According to RPBE//r2SCAN+rVV10, the reaction OH(surface) + HBr(g) → Br(surface) + H2O(g) on surface obtained from hydroxylated MgO(111) (13.1 bridging OH per nm²) by 6.6 OH-to-Br substitutions per nm² (in-plane supercell area: 0.92 nm2) (remark: not checked against measurements; a rebuilt layer, which a real surface needn't reach) has a mean reaction energy (from zero up to this coverage) of 0.20 eV and a mean reaction energy (from 3.3 per nm² up to this coverage) of 0.35 eV.
At the r2SCAN meta-GGA level, an O atom (bonded to 2 Ga and 1 Zn; 3.76 Å from the defect) at interstitial H (charge +1; as a hydroxyl; nearest metals Ga at 2.4 Å, Ga at 2.5 Å, Ga at 2.7 Å, Ga at 3.1 Å and Ga at 3.4 Å) in amorphous Ga-Zn oxide (Ga:Zn = 5:1) (remark: such values missed their lab check; a learned potential made the glass; includes a lasting rearrangement of the glass) shows a quadrupole coupling C_Q of ¹⁷O of 5.39 MHz and a field-gradient asymmetry η of 0.53.
According to DFT (PBEsol), m-phase Hf0.5Zr0.5O2 (P21/c) containing barium at 3.12% and tungsten at 3.12% of all cations (fully relaxed, single Hf15Zr15BaWO64 SQS) (remark: not checked against measurements) has a shortest edge of the pseudocubic cell of 5.133 Å, a middle edge of the pseudocubic cell of 5.216 Å and a longest edge of the pseudocubic cell of 5.274 Å.
According to r2SCAN with HSE06 band edges, substitutional potassium on the aluminum site in monoclinic Al3YN4 in Cm (ordered compound, not a random alloy, Wyckoff site 2a, 4 × N at d_avg = 1.95 Å) (remark: an unsure finite-size correction; the host's gap may be too narrow) has a transition level above valence band (+4/+3) of 1.10 eV and a transition level below conduction band (+4/+3) of 2.61 eV.
According to HSE06 ΔSCF on r2SCAN+rVV10 geometries, a C atom (in C5H3F6O2; bonded to H, O and 2 C) of reacted hexafluoroacetylacetone (enol) (turned into C5H3F6O2 (with H from the slab, on Si)) on Si(110), with one H on each top Si atom (coverage 0.80 per nm²) (remark: its lab check passed, but had no case like this; other products may be lower) has a core-level C 1s binding energy (from the vacuum level of the adsorbate-free surface, calibrated to one measured line) of 292.14 eV.
At the r2SCAN meta-GGA level, oxygen vacancy (V_O) in amorphous indium tin oxide with In:Sn = 1:1 (mean across sites) (remark: a learned potential made the glass; probably too shallow; leaves out levels buried in the valence band, so may be too shallow; some of its traps are shallow in r2SCAN, and may ionise in a larger cell) shows a filled Kohn-Sham defect level relative to the conduction band minimum (charge 0) of -0.47 eV.
At the RPBE on r2SCAN geometries level, substitutional bismuth on the nitrogen site in cubic WN in Pm-3m (remark: not checked against measurements) shows a solution energy (against bulk Bi and N2) of 8.91 eV.
According to r2SCAN meta-GGA, P migration by the interstitial mechanism in NbSi2 in P6222 (on the way P takes a site of Si and pushes that atom out, at the highest saddle for diffusion along [001], P next to 4 Si and 5 Nb, host Si displaced off the lattice sites) has a shortest P-Si distance of 2.26 Å, a shortest P-Nb distance of 2.54 Å and a distance of P from the nearest ideal Si site (a vacated one) of 0.30 Å.
According to r2SCAN meta-GGA, an O atom (bonded to 1 In and 3 Zn; 2.93 Å from the defect) at an O vacancy (charge +2; the missing O was bonded to 4 Zn; nearest metals Zn at 1.9 Å, Zn at 2.2 Å, Zn at 2.4 Å, Zn at 2.7 Å and Zn at 2.9 Å) in amorphous In-Ga-Zn oxide (In:Ga:Zn = 1:1:2) (remark: such values missed their lab check; a learned potential made the glass) has a quadrupole coupling C_Q of ¹⁷O of 1.84 MHz and a field-gradient asymmetry η of 0.56.
At the BEEF-vdW on rev-vdW-DF2 geometries level, an ordered monolayer of the phosphonic acid C4H11O3P (R-PO(OH)2 → RPO3H* + H*, R = butyl, H* on a surface anion) on adsorbate-free GaN(10-10) (molecular coverage 2.43 nm⁻², 2 per periodic cell) (remark: this kind of calculation missed its lab check; such changes were mostly too negative; protons moved, so the layer isn't quite the equation's product) shows a change in work function on coating (the step in the vacuum level, with no band bending) of 0.68 eV.
According to ωB97M-V//ωB97X-D3(BJ), gaseous Sc(tBu)2 (name: bis(tert-butyl)scandium) (remark: not checked against measurements) has an adiabatic electron affinity of 0.77 eV.
According to rev-vdW-DF2, the Co(CO)4 adsorbate on the CoSi(100) slab with mixed Co–Si termination and a pre-existing adlayer of 5.1 CH3 units per nm² (periodic surface cell of 1.17 square nanometres) (remark: a pose with a barely broken bond is lower; an adsorbed state may be short-lived; it may split as it lands) has a net Bader charge on the adsorbate of -0.61 e, a work function change on adsorption of 1.08 eV and a highest harmonic wavenumber of the adsorbate of 2004 cm-1.
According to optB88-vdW//rev-vdW-DF2, the reaction CH2NH2* → CH2* + NH2* on Al-terminated D023-ZrAl3(110) (remark: the same calculation in rev-vdW-DF2 missed its lab check) has an activation barrier from the adsorbed reactant of 1.52 eV.
According to DFT (PBEsol), Ta at the Σ3 (111)[1-10] symmetric tilt grain boundary (coherent twin) in fcc Ir (1.3 solute atoms per nm²) (remark: the same calculation in r2SCAN missed its lab check) has a segregation energy from its most stable site in bulk Ir (negative if bound) (most stable site) of -0.11 eV.
At the r2SCAN ΔSCF level, an O atom (of a hydroxyl; neighbours Zn at 2.01 Å (which has 4 O), Zn at 2.03 Å (4 O), Zn at 2.07 Å (4 O); H at 0.968 Å; 0.97 Å from the defect) at interstitial H (charge +1; as a hydroxyl; nearest metals Zn at 2.3 Å, Zn at 2.5 Å, Zn at 2.5 Å, Zn at 2.6 Å and Zn at 2.7 Å) in a-Ga-Zn-O (cation ratio Ga:Zn = 1:5) (remark: a learned potential made the glass; without the cell's charged background, about 0.2 eV higher per unit of positive charge) shows a core-level O 1s binding-energy shift (relative to its element's mean in the defect-free film) of 1.83 eV.
According to r2SCAN+rVV10, the etch step *GaCl2 + HCl(g) → *GaCl2-Cl + H (on 1 As), where Cl is shared with Ga (HCl splitting its H-Cl bond; once the site has reacted with 2 HCl) on clean (110) facet of GaAs (lateral cell size: 1.35 nm²) (remark: its k-points omit Γ, so the gap may be too wide) has a highest occupied level of the slab (before the step, relative to vacuum) of -5.83 eV and a lowest unoccupied level of the slab (before the step, relative to vacuum) of -4.17 eV.
At the HSE06 on r2SCAN geometries level, InGaZnO4 (space group R3m) doped with 1.4×10²¹ cm⁻³ Sb on 11.1% of the Zn sites (ordered uncharged dopants of point symmetry m, crystal with separate gallium and zinc layers, r2SCAN-optimized lattice of the undoped material, spin-orbit effects ignored) (remark: not checked against measurements; another form is close in energy, and other methods may prefer it) shows a dopant scattering potential for electrons (rms matrix element times cell volume, between states 0.73 Å⁻¹ apart and 1.51 eV from the band edge) of 160 eV Å³.
According to ωB97X-D3(BJ), the transition state of the gas-phase protolysis Ta(OH)3I2 + H2O → Ta(OH)4I + HI (singlet path, step 1 of 2) has a H-I distance (bond that the reaction forms) of 2.27 Å and a H-I Mayer bond order (bond that the reaction forms) of 0.24.
At the rev-vdW-DF2 level, the reaction Rh(acac)(cod)* → Rh(cod)* + acac* on Rh(211) precovered with 7.9 O per nm² (1.78 nm² cell, acac: acetylacetonate, cod: 1,5-cyclooctadiene) (remark: this method missed its lab check on clean surfaces' barriers; the surface itself rearranges; only an estimate, as no saddle converged) shows an activation barrier from the adsorbed reactant of 0.53 eV.
According to PBEsol (partly with r2SCAN force constants) + T-matrix, Rh on Zn's site in wurtzite ZnO in P63mc (neutral, 3 unpaired electrons) (remark: not checked against measurements; leaves out scattering by the defect's spin or reorientation) has a lowest resonant phonon-scattering frequency (sharp or broad, from the scattering phase shifts) of 1.3 THz.
At the HSE06 hybrid DFT level, Ni substituting for P in free-standing puckered monolayer black phosphorus (remark: such sites, shapes and spins missed their lab check) shows a distance from the Ni atom to its nearest neighbour, P (charge -1) of 2.25 Å and a Bader charge of the Ni atom (charge -1) of 0.45 e.
At the optB86b-vdW on r2SCAN geometries level, Pt migration by the vacancy mechanism in V2AlC in P63/mmc (on Al's site, paired with a vacancy of Al) (remark: the same calculation in r2SCAN missed its lab check; diffusion in real samples may be far faster) shows an activation energy of diffusion with equilibrium vacancies (against bulk Al) of 3.80 eV.
According to PBEsol on r2SCAN geometries, vacancy-mediated migration of tantalum in cubic AlIr in Pm-3m (substitutional on the Ir site, paired with V_Ir) (remark: not checked against measurements) has a solute-vacancy binding energy (positive if they attract) of 0.02 eV.
According to rev-vdW-DF2, nitrogen adatom on a single layer of GaSe in vacuum, with no substrate (remark: the same atoms are lower as another defect; such values missed their lab check) has a transition level above valence band (+1/0) of -0.20 eV, a transition level below conduction band (+1/0) of 2.06 eV, a transition level relative to the vacuum level (+1/0) of -6.22 eV, a transition level above valence band (0/-1) of 1.37 eV, a transition level below conduction band (0/-1) of 0.50 eV and a transition level relative to the vacuum level (0/-1) of -4.65 eV.